DFT results

crystal; symmetry; case; functional; remark; result
TiSi2; Cmcm, orthorhombic; Rh substituting for Ti; r2SCAN meta-GGA; not checked against measurements; solution energy of Rh relative to bulk Rh and bulk Ti 1.90 eV
4H-SiC; -; B substituting for Si neighboring Mg substituting for Si, on the quasi-cubic site of Si and the quasi-cubic site of Si, net spin 3 μB at charge 0 and 2 μB at charge -1, in a metastable form at charge -1; HSE06 hybrid DFT; "the spin is unsure; such values missed their lab check"; "reorganization energy in charge state 0, from the optimized geometry of charge state -1 0.29 eV; Huang-Rhys parameter for charge state 0, from the relaxed geometry of charge state -1 4.4; effective phonon frequency ħΩ for charge state 0 in the 0/-1 configuration coordinate diagram 55 meV; reorganization energy in charge state -1, from the optimized geometry of charge state 0 0.30 eV; Huang-Rhys parameter for charge state -1, from the relaxed geometry of charge state 0 4.1; effective phonon frequency ħΩ for charge state -1 in the 0/-1 configuration coordinate diagram 62 meV"
m-ZrO2; -; Mg substituting for Zr neighboring Ti substituting for Zr, charge -2, atom: O with 1 Ti at 1.80 Å, 1 Mg at 2.10 Å and 1 Zr at 2.17 Å, 1.8 Å from the defect; r2SCAN ΔSCF; such values missed their lab check; "O 1s core-level shift relative to the same site in the perfect crystal -0.38 eV; O 1s BE shift referenced to the mean over O sites in the pristine host -0.61 eV; initial-state contribution to the O 1s core-level shift relative to the same site in the perfect crystal -0.18 eV; screening contribution to the O 1s binding-energy shift with respect to the corresponding site in the pristine crystal -0.20 eV"
AlTiN2; I4_1/amd, tetragonal; bound I–vacancy pair, with the vacancy on the Al site,, I next to 6 N and 1 Ti, one Ti atom moved from its own site to a site of Al; r2SCAN meta-GGA; -; "partial charge on iodine from Bader analysis 0.90 e; volume of the I atom's Bader basin 15.3 Å³"
ZrHfO4; Pc, monoclinic; Sc substituting for Hf neighboring Ti substituting for Hf, polar orthorhombic phase, Hf and Zr in alternate (001) planes, charge 0, spin 1/2, about C1 symmetry, nucleus: Hf with 7 O at 2.02 to 2.41 Å, 4.68 Å from the atom with the most spin; PBEsol on HSE06 geometries; "hardly checked against measurements for such a metal; a lower, rearranged state exists; the isotropic part lacks core polarization"; "A_iso(¹⁷⁷Hf) -0.71 MHz; dipolar ¹⁷⁷Hf hyperfine coupling constant T (A∥ = a_iso + 2T) 1.02 MHz"
YF3(010) plus one YF3 unit; -; reaction YCl2* + F* → YFCl2(g) at the added Y atom (originally bonded to 6 F), 1.66 nm² cell; r2SCAN+rVV10; not checked against measurements; E_des of the etch product 3.17 eV
gas-phase ligand exchange Cu(dmap)2 + Zn(C2H5)2 → Cu(C2H5)(dmap) + Zn(C2H5)(dmap); -; dmap: 1-dimethylamino-2-propoxide; ωB97X-D3(BJ); -; "Cu–O bond distance (reacting bond, first reactant) 1.88 Å; Mayer bond order in reactant 1 of the Cu–O bond involved in the reaction 1.17; Hirshfeld stockholder charge of the first reactant's copper atom 0.57 e; r(Zn-C) for the reacting bond of reactant 2 1.96 Å; BO_Mayer(Zn–C) of the reacting bond in reactant 2 0.97; q_Hirshfeld(Zn) in reactant 2 0.48 e"
sapphire (Al2O3); -; C substituting for Al neighboring La substituting for Al, charge 0, spin 1/2, about C1 symmetry, nucleus: Al with 6 O at 1.76 to 2.05 Å, 2.44 Å from the atom with the most spin; HSE06 hybrid DFT; -; "²⁷Al quadrupolar coupling constant -8.32 MHz; EFG asymmetry parameter η 0.17; Voronoi spin population of the atom 0.004 electrons; PAW-sphere s spin population of the atom 0.001 electrons; integrated p spin density inside the atomic PAW sphere 0.001 electrons"
NiTa2Se7; C2/m, monoclinic; r2SCAN structure, axes b < a < c; r2SCAN meta-GGA; without dispersion, so weakly bound layers or chains may lie too far apart; ρλ product (constant mean free path, from the direction-averaged conductivity) 138 ×10⁻¹⁶ Ω m²
low quartz (SiO2); -; Ga substituting for Si neighboring Cu at an interstitial site, charge +1, spin 1/2, about C1 symmetry, nucleus: O with 1 Si at 1.64 Å, 1 Ga at 1.90 Å and 1 Cu at 1.97 Å, 1.97 Å from the atom with the most spin; PBEsol on HSE06 geometries; -; "a_iso(¹⁷O) -44.8 MHz; anisotropic part b of the ¹⁷O hyperfine interaction (A∥ = a_iso + 2b) -19.1 MHz; CQ(¹⁷O) 5.41 MHz; Voronoi spin population of the atom 0.114 electrons"
amorphous In-Ga-Zn-O (In:Ga:Zn = 3:2:1); -; O atom (bonded to 1 In and 2 Ga at 1.84 to 2.11 Å), defect-free, quenched sample 3; LAK on r2SCAN geometries; "such values missed their lab check; a learned potential made the glass"; ¹⁷O quadrupolar coupling constant C_Q 4.71 MHz
InGaZnO4 (R3m) with Se on 11.1% of the Ga sites (1.4×10²¹ cm⁻³); -; crystal with Ga and Zn in separate layers, periodic array of neutral dopants, at the undoped r2SCAN lattice, site symmetry m, no spin-orbit coupling; LAK on r2SCAN geometries; "not checked against measurements; another form is close in energy, and other methods may prefer it; other states lie between the host-like edges"; theoretical gap between occupied and unoccupied bands of the doped supercell at the sampled k-points 1.358 eV
amorphous In-Ga-Zn oxide (In:Ga:Zn = 2:1:2); -; "In atom (neighbours O at 2.02, 2.13, 2.14, 2.16 and 2.42 Å; nearest metal Zn at 3.17 Å), defect-free, quenched sample 7"; r2SCAN meta-GGA; "not checked against measurements; a learned potential made the glass"; In 1s BE shift (initial state only) vs. mean In BE of the defect-free film 0.15 eV
wet-etch reaction in which aqueous HF2⁻ breaks the Si-Si bond of silicon modeled as a Si(SiH3)(OH)2-SiH3 cluster; -; 4 further explicit waters, etchant at 1 mol/L, associative path; LC-ωPBE-D3(BJ)/SMD//B3LYP-D4; this method missed its lab check; "activation free energy at 25 °C (largest rise from the reactants or any earlier minimum) 67.4 kJ mol⁻¹; common logarithm of the transition-state theory (TST) rate per bond per second in 1 molar etchant at 25 °C 1.0"
In-Ga-O in the amorphous phase (In:Ga at. ratio 1:1); -; O atom (bonded to 3 Ga at 1.84 to 1.90 Å), defect-free, quenched sample 5; LAK on r2SCAN geometries; "such values missed their lab check; a learned potential made the glass"; ¹⁷O quadrupolar coupling constant C_Q 5.26 MHz
monoclinic HfO2; P2_1/c, monoclinic; Ba substituting for Hf neighboring W substituting for Hf, charge -2, spin 1, about C1 symmetry; DD-PBE0 on HSE06 geometries; -; "total spin population on the Ba atoms 0.00 electrons; total spin population on the Hf atoms 0.08 electrons; total spin population on the O atoms 0.46 electrons; total spin population on the W atoms 1.46 electrons"
Sn solute at the (11-24)[1-100] STGB in hcp Ru; -; substituting for Ru, 3.1 solute atoms per nm²; r2SCAN meta-GGA; -; "nearest-neighbour Sn–Ru spacing (minimum) 2.81 Å; net atomic charge of the Sn solute from Bader analysis 0.54 e; increase in normal expansion over the pure, solute-free grain boundary 0.18 Å"
SiO2-covered Si3N4; -; "N atom (bonded to 1 H at 1.01 Å and 2 Si at 1.70 Å; 3.1 Å from the defect's centre; 4.2 Å into the amorphous Si3N4 from the interface) at a Si dangling bond (backed by three N) with added Br (charge 0; 2.6 Å into the amorphous Si3N4 from the interface) in a stack"; PBEsol ΔSCF on HSE06 geometries; "atoms' shifts narrowly missed their lab check; one small model of the interface"; "N 1s BE shift vs. the same atom without the defect -0.40 eV; contribution of initial-state effects to the nitrogen 1s XPS shift compared with the same atom without the defect -0.31 eV; ΔEB^final(N 1s), screening term only, vs. the same atom without the defect -0.09 eV"
MgZnO2:Sb (Pmc2₁, No. 26) with Sb substituting for 3.12% of the Mg (6.6×10²⁰ cm⁻³); -; ordered alloy, periodic array of neutral dopants, at the undoped r2SCAN lattice, no spin-orbit coupling; LAK on r2SCAN geometries; not checked against measurements; "band velocity at the Fermi surface normalized to the undoped band's (corrected for the dopant array's band folding) 0.85; fraction of spectral weight remaining in the unfolded band at the Fermi surface (FS) 82 %; Sb band character at EF 6.7 %; wavefunction weight of the undoped band on the replaced atom at kF 0.3 %"
reaction CuCl* + Si(CH3)3* → Cu* + SiCl(CH3)3* on Cu(111); -; -; RPBE//rev-vdW-DF2; "the path's real top is probably higher; only an estimate, as no saddle converged"; reaction barrier referenced to the separately adsorbed reactants 1.98 eV
HfCp(NMe2)3 adsorbed on fluorinated bixbyite In2O3(111), with 3.4 bridging F per nm²; -; coverage 0.56 per nm², intact; rev-vdW-DF2//r2SCAN+rVV10; "not checked against measurements; a bond of the surface opens"; energy of adsorption, negative when adsorption is favorable -1.98 eV
(001)Si/SiO2 structure; -; "Si atom (bonded to 1 O at 1.68 Å and 3 Si at 2.34 to 2.35 Å; 2.0 Å from the defect's centre; 0.7 Å into the Si from the interface) at a regular Si-Si bond with added H (charge +1; 0.1 Å into the Si from the interface) in a stack"; HSE06 hybrid DFT; "one small model of the interface; the passivant doesn't stay bonded at the defect; the named bond stays whole, and another breaks"; ground-state Si partial charge from intrinsic atomic orbitals 0.49 e
β-Si3N4; -; P substituting for Si neighboring a N monovacancy, on the N site with 3 Si neighbours at a mean 1.74 Å, net spin 0 μB at charge +2 and 1 μB at charge +1; HSE06 hybrid DFT; "one charge is never the lowest (negative U); one vibration describes it poorly; such values missed their lab check"; "Huang-Rhys parameter for charge state +2, from the relaxed geometry of charge state +1 38; effective phonon frequency ħΩ for charge state +2 in the +2/+1 configuration coordinate diagram 48 meV; Huang-Rhys parameter for charge state +1, from the relaxed geometry of charge state +2 26; effective phonon frequency ħΩ for charge state +1 in the +2/+1 configuration coordinate diagram 32 meV; free-to-bound emission linewidth at 0 K (electron capture in charge state +2) 0.40 eV"
adsorbed SiH2Cl2 on Si-terminated Mo3Si(110) carrying 17.7 pre-adsorbed Mo per nm²; -; 1.35 nm² cell; r2SCAN+rVV10//rev-vdW-DF2; "the same calculation in rev-vdW-DF2 missed its lab check on clean surfaces; an adsorbed state may be short-lived; it may split as it lands; it binds differently on the clean surface"; shift in adsorption energy vs. the clean surface (positive if weaker) 0.27 eV
CoSi2; Fm-3m, cubic; single additional Ga atom, having taken the site of one Co, which it pushed off; PBEsol + defect scattering theory; "not checked against measurements; less reliable, as a host atom has left its site; probably only metastable against splitting into two defects"; residual resistivity per atomic percent in the dilute limit 14.7 μΩ cm per at.%
interstitial C atom close to the interface between Al2O3 and 4H-SiC(0001); -; 4.0 Å into the amorphous Al2O3 from interface 2, the C face, (000-1), of 4H-SiC against Al2O3, bonded to 1 Al + 2 O at charge +2, bonded to 5 Al at charge -4; HISS; "one site in one model; a metastable level in HSE06; includes a wider rearrangement of the stack; not converged with the cell's size; its depth differs with its charge; the same calculation in HSE06 missed its lab check"; "Fermi level above the 4H-SiC VBM at which charge states -1 and -2 have equal formation energy 2.53 eV; Fermi level above the 4H-SiC VBM at which charge states -2 and -3 have equal formation energy 2.53 eV"
Ir; Fm-3m; randomly placed Zn atoms on Ir sites, 12.0 per 100 lattice sites, atoms at rest, averaged over directions; LDA + Kubo-Greenwood on PBEsol geometries; -; "residual (zero-temperature) resistivity 48.2 micro-ohm cm; ratio of residual resistivity ρ0 to defect content 4.0 μΩ cm per % of sites"
gas-phase dissociative electron attachment e⁻ + Mg(SiMe3)Cl → Mg(SiMe3) + Cl⁻; -; -; B2GP-PLYP-D3(BJ)//ωB97X-D3(BJ); not checked against measurements; thermochemical reaction threshold ΔE(0 K) 1.31 eV
*AlH(CH3)2I + *Cu → *Al(CH3)2I + *CuH on CuAl(001) (η2, Al/Cu-terminated, cell axes b < c < a); -; -; rev-vdW-DF2; "this method missed its lab check; the saddle is only one stage's, and another may be higher; the barrier may be too low, as DFT didn't follow the whole path; DFT didn't follow the whole path"; reaction barrier referenced to the separately adsorbed reactants 0.20 eV
a regular O atom (as a self-trapping site) near the interface of amorphous HfO2 on amorphous SiO2; -; 4.6 Å into the amorphous HfO2 from interface 2, at a site bonded to 2 Hf; HSE06 hybrid DFT; "one site in one model; the glass itself may hold the carrier; the defect moves or rebonds away from this site; not converged with the cell's size; this method missed its lab check; includes rebonding"; configuration-coordinate difference ΔQ between the +3 and 0 charge states 21.6 amu^½ Å
Si; Fd-3m, cubic; Be interstitial at the 90° Shockley partial dislocation, Burgers vector 1/6⟨112⟩, line along ⟨110⟩, glide plane (111), core structure: glide set, with the double-period reconstruction, one defect per 15.4 Å of line; r2SCAN meta-GGA; this method missed its lab check; "defect–dislocation binding energy at midgap EF, q = 0 at the core and q = +1 in the bulk, positive for attraction 0.62 eV; segregation energy to the dislocation for charge state +2, sign chosen so that positive means attraction 0.54 eV; segregation energy to the dislocation for charge state +1, sign chosen so that positive means attraction 0.50 eV; segregation energy to the dislocation for charge state 0, sign chosen so that positive means attraction 0.78 eV"
amorphous In-Ga-Zn-O (In:Ga:Zn = 5:1:6); -; "Zn atom (bonded to 4 O; 3.22 Å from the defect) at an O vacancy (charge 0; the missing O was bonded to 4 Zn; nearest metals Zn at 1.5 Å, Zn at 1.6 Å, Zn at 1.7 Å, Zn at 2.9 Å and Zn at 3.2 Å)"; r2SCAN meta-GGA; "not checked against measurements; a learned potential made the glass; with the core hole its sign may differ"; "Zn 1s BE shift (initial state only) vs. mean Zn BE of the defect-free film 0.16 eV; Zn 1s BE shift (initial state only, same atom, defective minus pristine) 0.33 eV"